First-principles data

Crystal & System & Theory & Remark & Result \\
\hline
rutile-based superlattice of TiO$_{2}$ and ZrO$_{2}$ layered parallel to the (100) plane & 3 and 3 cation planes in turn, stress-free, space group P2, the ideal rutile cell's axes, single domain at 0 K and fixed strain & r2SCAN+rVV10 with PBEsol's Born charges and ε∞ & this method missed its lab check; the cell is polar, so this may be a frozen ferroelectric's response; undoped rutile TiO2 comes out much too soft & mean static permittivity 43.2; static permittivity normal to the layers 44.4; static permittivity along a 44.4; static permittivity along b 49.7; static permittivity along c 35.5 \\
polar orthorhombic (Pca21) Hf$_{0.5}$Zr$_{0.5}$O$_{2}$ with Y on 18.8% of the cation sites and compensating vacancies on 4.69% of the O sites & 0 GPa, Hf$_{13}$Zr$_{13}$Y$_{6}$O$_{61}$ quasirandom supercell, single configuration & PBEsol & the polar phase is strongly distorted; a more distorted form of the stress-free polar phase is lower & mean static permittivity (at fixed strain) 26.8; static permittivity along the long axis a (at fixed strain) 22.2; static permittivity along b (at fixed strain) 25.6; static permittivity along the polar axis c (at fixed strain) 32.5 \\
polar orthorhombic (Pca21) Hf0.5Zr0.5O2 with Al on 12.5% of the cation sites and F on 6.25% of the anion sites & stress-free, one quasi-random Hf14Zr14Al4O60F4 cell & LDA & a more distorted form of the stress-free polar phase is lower & mean static permittivity (at fixed strain) 23.9; static permittivity along the long axis a (at fixed strain) 19.3; static permittivity along b (at fixed strain) 23.9; static permittivity along the polar axis c (at fixed strain) 28.6 \\
O-deficient, La-doped monoclinic ZrO$_{2}$ (P21/c), 6.25% of cation sites holding La and 1.56% of O sites empty for charge neutrality & on a (111) polar-phase template at +1% epitaxial strain, in its own energetically favored orientation, one Zr$_{30}$La$_{2}$O$_{63}$ quasirandom configuration & LDA & not checked against measurements & mean static permittivity (at fixed strain) 21.5; static permittivity normal to the film (at fixed strain, with its long axis at about 55° to the film's normal, its twofold axis at about 55° to the film's normal and the normal within its obtuse angle) 22.3; mean optical permittivity 5.46; lowest principal static permittivity (at fixed strain) 19.5; middle principal static permittivity (at fixed strain) 21.7; highest principal static permittivity (at fixed strain) 23.3 \\
monoclinic ZrO$_{2}$, space group P21/c, with Ge substituted on 6.25% of the cation sublattice & on a (111) polar-phase template at +3% epitaxial strain, in its own energetically favored orientation, one Zr$_{30}$Ge$_{2}$O$_{64}$ quasirandom configuration & r2SCAN+rVV10 & not checked against measurements & mean static permittivity (at fixed strain) 21.4; static permittivity normal to the film (at fixed strain, with its long axis at about 55° to the film's normal, its twofold axis at about 55° to the film's normal and the normal within its obtuse angle) 21.1; mean optical permittivity 4.97; lowest principal static permittivity (at fixed strain) 17.5; middle principal static permittivity (at fixed strain) 22.2; highest principal static permittivity (at fixed strain) 24.5 \\
polar orthorhombic (Pca21) ZrO2 with Ni on 3.12% of the cation sites and compensating vacancies on 1.56% of the O sites & stress-free, one quasi-random Zr31NiO63 cell & PBEsol & - & mean static permittivity (at fixed strain) 25.8; static permittivity along the long axis a (at fixed strain) 22.3; static permittivity along b (at fixed strain) 27.9; static permittivity along the polar axis c (at fixed strain) 27.3 \\
polar orthorhombic (Pca21) ZrO$_{2}$ with Gd on 12.5% of the cation sites and compensating vacancies on 3.12% of the O sites & 0 GPa, Zr$_{28}$Gd$_{4}$O$_{62}$ quasirandom supercell, single configuration & LDA & a more distorted form of the stress-free polar phase is lower & mean static permittivity (at fixed strain) 31.2; static permittivity along the long axis a (at fixed strain) 20.8; static permittivity along b (at fixed strain) 26.8; static permittivity along the polar axis c (at fixed strain) 46.1 \\
tetragonal ZrO$_{2}$ in P42/nmc with Ge at 6.25% of the cation sites and uncompensated O vacancies at 3.12% of the O sites & 0 GPa, Zr$_{30}$Ge$_{2}$O$_{62}$ quasirandom supercell, single configuration & LDA & the same calculation in r2SCAN+rVV10 missed its lab check & mean static permittivity (at fixed strain) 37.1; lowest principal static permittivity (at fixed strain) 22.0; middle principal static permittivity (at fixed strain) 40.6; highest principal static permittivity (at fixed strain) 48.6 \\
polar orthorhombic (Pca21) HfO2 with Sc on 3.12% of the cation sites and Nb on 3.12% of the cation sites & stress-free, one quasi-random Hf30ScNbO64 cell & r2SCAN & - & mean static permittivity (at fixed strain) 22.2; static permittivity along the long axis a (at fixed strain) 19.7; static permittivity along b (at fixed strain) 24.3; static permittivity along the polar axis c (at fixed strain) 22.7 \\
polar o-Hf$_{0.5}$Zr$_{0.5}$O$_{2}$ with 6.25% of the cations replaced by Si & 0 GPa, Hf$_{15}$Zr$_{15}$Si$_{2}$O$_{64}$ quasirandom supercell, single configuration & PBEsol & - & mean static permittivity (at fixed strain) 26.3; static permittivity along the long axis a (at fixed strain) 20.0; static permittivity along b (at fixed strain) 29.0; static permittivity along the polar axis c (at fixed strain) 29.8 \\
monoclinic ZrO$_{2}$, space group P21/c, with Ti substituted on 37.5% of the cation sublattice & 0 GPa, Zr$_{20}$Ti$_{12}$O$_{64}$ quasirandom supercell, single configuration & r2SCAN & - & mean static permittivity (at fixed strain) 25.7; lowest principal static permittivity (at fixed strain) 18.7; middle principal static permittivity (at fixed strain) 25.7; highest principal static permittivity (at fixed strain) 32.8 \\
monoclinic Hf$_{0.5}$Zr$_{0.5}$O$_{2}$, space group P21/c, with Ge substituted on 6.25% of the cation sublattice & 0 GPa, Hf$_{15}$Zr$_{15}$Ge$_{2}$O$_{64}$ quasirandom supercell, single configuration & PBEsol & - & mean static permittivity (at fixed strain) 19.4; lowest principal static permittivity (at fixed strain) 16.3; middle principal static permittivity (at fixed strain) 19.9; highest principal static permittivity (at fixed strain) 22.0 \\
rutile TiO2 with 2 Y for Ti and 1 O vacancy in 8 formula units & lowest arrangement found, (110) film clamped to the lattice of MoO2, space group P1, the ideal rutile cell's axes a ≤ b, single domain at 0 K and fixed strain & r2SCAN+rVV10 with PBEsol's Born charges and ε∞ & this method missed its lab check; the rutile cell is partly reconstructed; functionals give different space groups; for one orientation of the dopants; undoped rutile TiO2 comes out much too soft & mean static permittivity 21.9; static permittivity normal to the film 12.5; static permittivity along a 21.6; static permittivity along b 17.5; static permittivity along c 26.5 \\
P42/nmc-phase ZrO$_{2}$ whose cation sites are 3.12% Mn and whose O sites are 1.56% vacant, the vacancies compensating the dopant & 0 GPa, Zr$_{31}$MnO$_{63}$ quasirandom supercell, single configuration & HSE06 & the same calculation in r2SCAN+rVV10 missed its lab check & mean static permittivity (at fixed strain) 51.7; lowest principal static permittivity (at fixed strain) 19.3; middle principal static permittivity (at fixed strain) 67.4; highest principal static permittivity (at fixed strain) 68.2 \\
polar orthorhombic (Pca21) Hf0.5Zr0.5O2 with Ga on 6.25% of the cation sites and compensating vacancies on 1.56% of the O sites & (111) film at -1% biaxial strain, one quasi-random Hf15Zr15Ga2O63 cell & LDA & not checked against measurements & mean static permittivity (at fixed strain) 25.0; static permittivity normal to the film (at fixed strain) 26.6; mean optical permittivity 5.27; static permittivity along the long axis a (at fixed strain) 20.0; static permittivity along b (at fixed strain) 25.2; static permittivity along the polar axis c (at fixed strain) 29.8 \\
monoclinic (P21/c) HfO2 with Er on 6.25% of the cation sites and compensating vacancies on 1.56% of the O sites & clamped to the polar phase's (001) plane at 0% biaxial strain, in its own lowest orientation, one quasi-random Hf30Er2O63 cell & r2SCAN+rVV10 & not checked against measurements & mean static permittivity (at fixed strain) 16.9; static permittivity normal to the film (at fixed strain, with its long axis along the film's normal and its twofold axis in the film's plane) 14.6; mean optical permittivity 4.54; lowest principal static permittivity (at fixed strain) 14.2; middle principal static permittivity (at fixed strain) 18.0; highest principal static permittivity (at fixed strain) 18.5 \\